crystal, symmetry, case, method, remark, ionization energy [eV]
monoclinic IrAsTe, P21/c, "(001) slab, 12.4 Å thick film", r2SCAN, -, 4.9
orthorhombic TiV2O5, Cmcm, "(001) slab, 9.7 Å thick film", HSE06, -, 4.8
MnCs2Br6, -, "(111)-cut slab, roughly 12 angstroms thick, using the ordered phase's crystallographic axes, outermost cesium atoms replaced by rubidium", PBEsol, -, 6.1
tetragonal ordered HgSe0.5Te0.5, P-4m2, "(100) slab, 20.2 Å thick film", r2SCAN, -, 5.1
rhombohedral ZrSHCl, R3m, "2D sheet, 1L", r²SCAN+D3(BJ), doubtful, 7.0
In4P3As, P3m1, "(11-20) surface, 6.3 Å film", r2SCAN, -, 5.6
Sb2S3, -, "neutral Sb-on-S antisite (2-fold site) in a sheet, 30-atom cell", PBEsol, doubtful, 5.0
Mg2Cd3S3Se2, Imm2, "(100) surface, 8.3 Å film", r2SCAN, -, 6.2
trigonal MgBa2F6, P-3m1, "(10-10) slab, 14.9 Å thick film", optB88-vdW, -, 6.0
SrCO3, P21/m, "(010) surface, 10.1 Å film", TPSS, -, 6.0
rhombohedral SrBaSeTe, R3m, "(11-20) slab, 7.0 Å thick film", HSE06, -, 4.2
monoclinic HgCd3SeTe3, Cm, "(010) slab, 9.1 Å thick film", PBEsol, -, 5.3